Simulation summary

An O atom (bonded to 1 In, 1 Ga and 1 Zn; 3.74 Å from the defect) at an O vacancy (charge +2; the missing O was bonded to 1 In, 1 Ga and 1 Zn; nearest metals Zn at 1.7 Å, In at 2.3 Å, Ga at 2.3 Å, Ga at 3.3 Å and Zn at 3.5 Å) in amorphous InGaZnO4 of low density (4.75 g/cm³) was studied in r2SCAN (remark: not checked against measurements; a learned potential made the glass; without the cell's charged background, about 0.2 eV higher per unit of positive charge; with the core hole its sign may differ), where its initial-state O 1s binding energy relative to the average for oxygen in the defect-free film equals 0.26 eV and its initial-state O 1s core-level binding energy shift relative to the same atom in the defect-free structure equals 0.22 eV.